O_i in a melt-quenched a-InGaZnO4 model, dT/dt = -270 K/ps during the quench, at a site where it rests at charge 0 as a peroxide ion, with O bonded to Ga at 2.10 Å, In at 2.19 Å, Ga at 2.28 Å, and O bonded to In at 2.22 Å, In at 2.24 Å by r²SCAN (remark: a learned potential made the glass; not checked against measurements, and a related check on crystals missed; the RPA puts such levels lower in energy; one site in one model; includes a lasting rearrangement of the glass) => Ec − ε(2−/0) 1.04 eV